crystal & space group & system & functional & result \\
\hline
AsMgO₆Sb & P-31c, no. 163 & at 300 K & r²SCAN & cubic forces at classical thermal displacements percent of harmonic 11; four phonon percent of heat carrying phonons scattering 3; tunnelling percent of conductivity 3 \\
KNiPS4 & P42/mnm & - & HSE06 & electronic permittivity 3.76; refractive index 1.94; birefringence 0.269; reflectance below the gap 0.102; electronic polarisability 20.5 Å³ per formula unit \\
Ba₂N₈Si₅ & Pmn2₁, no. 31 & hole-type charge carriers & r2SCAN + spin-orbit coupling & Seebeck coefficient at 900 K (doping 1e+18 per cm³) 770 μV/K; Seebeck coefficient at 900 K (doping 1e+19 per cm³) 571 μV/K; Seebeck coefficient at 900 K (doping 1e+20 per cm³) 373 μV/K; Seebeck coefficient at 900 K (doping 1e+21 per cm³) 172 μV/K \\
MoO₅V & P4/n, no. 85 & - & r2SCAN+U+rVV10 & vibrational free energy (50 K) 76 meV/atom; vibrational free energy (100 K) 75 meV/atom; vibrational free energy (200 K) 66 meV/atom; vibrational free energy (298 K) 50 meV/atom; vibrational free energy (600 K) -34 meV/atom; vibrational free energy (1000 K) -198 meV/atom \\